Crystal; Symmetry; System; Method; Remark; Result
VW2Si6; I4/mmm; -; optB88-vdW; -; electronic density of states near the Fermi level (within about 0.2 eV) 0.272 states/eV per atom
Sc2NbB6; P6/mmm; -; DFT (r2SCAN); -; electronic density of states near the Fermi level (within about 0.4 eV) 0.178 states/eV per atom
SrPtPoO6; P312; -; r2SCAN+D3(BJ); doubtful; harmonic mean of the directional hole effective masses 1.766 m₀
HgGaTeI; P3m1; -; optB88-vdW; -; effective mass of electrons 0.12 m₀
Pt8Te; I4/mmm; (001) surface, 7.9 Å film; hybrid DFT (HSE06); -; work function Φ 5.40 eV
Ag9Cu; P4/mmm; (110) slab, t_film = 4.1 Å; DFT (r2SCAN); -; work function Φ 4.43 eV
Pt3TeS3Se2; P3m1; neutral F interstitial, 36-atom supercell, referenced to the pure elements; SevenNet-0 (machine-learned potential); doubtful: it includes the strain energy of another functional's geometry; energy of formation -0.80 eV
Ba2SrSn2Sb4; C2/m; -; PET-OMat-S (machine-learned potential); without LO-TO splitting; highest phonon wavenumber at q = 0 (without LO–TO splitting) 126 cm-1
CaZn2Sb2; Amm2; (110) surface, 12.2 Å film; hybrid DFT (HSE06); doubtful: the cells may differ in a second way, such as a distortion that only some of them made, so their differences needn't come from the stated change; conduction band minimum below the vacuum level 3.54 eV
NiAu3; P4/mmm; Ag substituting for Au (next to 12 Au), 1 in 24; DFT (LDA); -; electronic density of states near the Fermi level (within about 0.4 eV) 0.930 states/eV per atom
V4Fe5Ga; P4/mmm; (110) slab, t_film = 8.0 Å; DFT (r2SCAN); doubtful; net spin moment 0.42 Bohr magnetons per atom
Ta; Im-3m; -; rev-vdW-DF2; -; electronic density of states near the Fermi level (within about 0.4 eV) 1.312 states/eV per atom
Ba2Ag3ZnAl4; P-4m2; neutral Al vacancy (site 2 of 3), 40-atom supercell, referenced to the pure elements; r2SCAN+SOC; -; energy of formation 0.78 eV
V3RhPt4; Amm2; -; DFT-PBEsol; -; atomic volume 13.9 Å³ per atom
MoPt2; Cmcm; Pb atom occupying a Mo lattice site, on 1 of 12 sublattice sites; DFT-PBEsol; -; ΔE_sub 2.44 eV
ZrAu2Ga; Fm-3m; Cd atom occupying an Au lattice site, on 1 of 16 sublattice sites; TM; -; electronic density of states near the Fermi level (within about 0.4 eV) 0.388 states/eV per atom
Al4PAs2Sb; Amm2; -; HISS+SOC; -; "computed largest energy gap near the Fermi level 1.510 eV; computed electronic gap between occupied and empty levels 1.510 eV"
Ga2TeS; P-3m1; -; r2SCAN+D3(BJ); -; harmonic mean of the directional hole effective masses 0.371 m₀
Ti4Ru5Sn; P4/mmm; (110) slab, t_film = 8.7 Å; DFT-PBEsol; -; γ_surf 2.39 J m-2
HfRhPtIn; -; film with its surfaces parallel to the (100) planes, thickness ~8 Å, Pb replacing the outermost In atoms; mBEEF; -; work function Φ 4.37 eV
Ag2GeSbS4; Pmn21; (010) surface, 12.0 Å film; DFT (LDA); -; electronic density of states near the Fermi level (within about 0.2 eV) 0.149 states/eV per atom
Cu2Ti3CrS8; R-3m; N atom occupying a S lattice site (next to 1 Cu and 3 Ti), on 1 of 16 sublattice sites; DFT-PBEsol; not the ground state; ΔE_sub 0.61 eV
Cs4HF2Br; Pmmm; -; PET-MAD-S 1.6 (machine-learned potential); doubtful: the cell and its end members may not have kept one structure; ΔE_mix vs. Pmmm Cs4H3Br and Pmmm Cs4F3Br 18.11 meV per atom
Ag3Cu; P4/nmm; (100) slab, t_film = 5.7 Å; DFT (LDA); -; work function Φ 4.46 eV